DFT results

compound & case & method & remark & quadrupole coupling C_Q of ¹⁷O [MHz] \\
\hline
low-density a-InGaZnO4 (ρ = 4.75 g/cm³) & O atom (bonded to 1 In and 2 Ga at 1.81 to 2.23 Å), defect-free, melt-quenched sample 1 & HSE06 on r2SCAN geometries & such values missed their lab check; a learned potential made the glass; the sign means little, as η is near 1 & 3.88 \\